Simulation summary

[r²SCAN] Lu3Ba4NaH6O6 (Cmmm): ρ = 6.25 g/cm3, atomisation energy per atom = 4.78 eV atom⁻¹